First-principles data

[HSE06, on the structure from r²SCAN+rVV10] hexagonal W7MoSe16 in P-6m2: high-frequency dielectric constant (HSE06) = 11.49
[r²SCAN] hexagonal LiPd in P-6m2: crystallographic density Dx = 6.86 g/cm^3, signed distance to the hull of all other phases (positive above) = -47 meV/atom, cohesive energy of the solid = 3.25 eV per atom, total density of states (TDOS) at EF = 0.27 per eV per atom
[Boltzmann equation in the hybrid HSE06] orthorhombic Sc2CuSe in Cmcm (remark: without scattering by electrons; metallic, and in good metals electrons carry most of the heat; the lattice part leaves out scattering by electrons, so may be too high): ratio of the largest to the smallest principal lattice thermal conductivity at 300 K calculated with the HSE06 hybrid functional = 3.52, HSE06 lattice thermal conductivity along the least conductive direction at 300 K = 2.64 W m-1 K-1, HSE06-BTE ⟨κl⟩ at 300 K = 6.70 W m-1 K-1
[r²SCAN+rVV10] orthorhombic Hf2ZrN4(100) in Pnma: E_surf = 2.00 J m⁻²
[r²SCAN+rVV10] orthorhombic NbI2Cl2(001) in Immm: E_surf = 0.17 J m⁻²
[PBEsol] tetragonal SrCu2Si2 in I4/mmm: crystallographic density Dx = 5.35 g/cm^3, signed distance to the hull of all other phases (positive above) = -9 meV/atom, total density of states (TDOS) at EF = 0.32 per eV per atom
[r²SCAN] cubic Ga3AlSb4 in P-43m: aa component of the lattice thermal conductivity tensor at 300 K (BTE with r2SCAN force constants) = 40.69 W m-1 K-1, component of the lattice thermal conductivity tensor along b at 300 K (DFT-r2SCAN, BTE) = 40.69 W m-1 K-1, lattice contribution to the c-axis thermal conductivity at 300 K from Boltzmann transport theory at the r2SCAN level = 40.69 W m-1 K-1, phonon mean-free-path at a normalised accumulated thermal conductivity of 0.5 at 300 K (Peierls–Boltzmann equation, r²SCAN) = 1015.8 nm, Tr(κL)/3 of the isotopically pure material at 300 K (BTE, r2SCAN functional) = 41.58 W m-1 K-1, 4-phonon to total scattering rate ratio for heat-carrying modes (phonon BTE, r2SCAN, 300 K) = 19.9 %
[r²SCAN] Pm3CO2 in C2/c: ΔEf = -2.26 eV per atom
[r²SCAN] orthorhombic VW2B4 in Immm: ΔEf = -0.53 eV per atom
[r²SCAN] Fe3Zn5 in Cmmm, (221) surface: work function φ = 4.63 eV
[r²SCAN+rVV10] monoclinic Ca2Si5N8 in Cc: total magnetic moment per atom = 0.00 μB per atom
[r²SCAN+U] monoclinic Ba2ErV3O11 in P2_1/c (remark: 4f moments left out): total magnetic moment per atom = 0.00 μB per atom
[r²SCAN's bands fitted to HSE06's (with spin-orbit coupling)] SrBiO3 in P21/c: Eg used (HSE06+SOC) = 1.06 eV
[LDA] tetragonal Ti2NbBi(111) in P4_2/mmc: E_surf = 1.68 J m⁻²
[Boltzmann equation in r²SCAN, with U's mass set to 87.6] alpha-SrUO4, temperature: 300, mass of: U, mass: 87.6: relative coherence contribution to the lattice thermal conductivity at 300 K (BTE, r2SCAN, one element's mass changed) = 2.75 %, 4-phonon to total scattering rate ratio τ_4ph⁻¹/τ_tot⁻¹ for heat-carrying modes with one element's mass rescaled (phonon BTE, r2SCAN, 300 K) = 4.6 %, phonon MFP at 50% κL accumulation at 300 K from the r2SCAN BTE with the atomic mass of one element modified = 16.5 nm, lattice thermal conductivity along the a axis at 300 K from the Boltzmann transport equation in r2SCAN with the atomic mass of one element changed = 8.73 W m-1 K-1, phonon thermal conductivity along the b axis at T = 300 K from r²SCAN Boltzmann transport calculations with the mass of one atomic species modified = 8.73 W m-1 K-1, c-axis lattice thermal conductivity at 300 K from the Boltzmann transport equation in r2SCAN with the atomic mass of one element altered = 10.69 W m-1 K-1
[HSE06] Mg2CdO3 in P-3m1: ω of the strongest Raman line (ω > 50 cm⁻¹, HSE06) = 605 cm-1, Raman scattering efficiency of the strongest peak above 50 cm⁻¹ (HSE06) = 85.5 10⁻⁹ per cm and steradian, total Raman dS/dΩ (HSE06, non-LO modes with ω > 50 cm⁻¹) = 162.9 10⁻⁹ per cm and steradian, fraction of the total integrated Raman intensity in the strongest peak (HSE06) = 52 %, highest zone-centre vibrational wavenumber from HSE06, excluding the LO shift = 605 cm-1